Calculated properties

Au3Tl2Bi in P3m1 | GGA-PBE | ρ_calc 12.57 g/cc | decomposition energy ΔE_d (compound minus competing phases) 36 meV atom⁻¹ | crystal binding energy relative to isolated atoms 2.63 eV/atom | Fermi-level density of states 0.37 per eV per atom
hexagonal NaLiZn2P2 in P63mc, No. 186 | r2SCAN+rVV10 | ρ_calc 3.32 g/cc | decomposition energy ΔE_d (compound minus competing phases) 62 meV atom⁻¹ | crystal binding energy relative to isolated atoms 2.73 eV/atom
Li2BeZnP2 in P4/nmm | r²SCAN | ρ_calc 2.86 g/cc | decomposition energy ΔE_d (compound minus competing phases) 71 meV atom⁻¹ | crystal binding energy relative to isolated atoms 3.12 eV/atom
monoclinic NaGeBrF2 in P21/m, No. 11 | r2SCAN+rVV10 | ρ_calc 3.51 g/cc | decomposition energy ΔE_d (compound minus competing phases) 78 meV atom⁻¹ | crystal binding energy relative to isolated atoms 3.74 eV/atom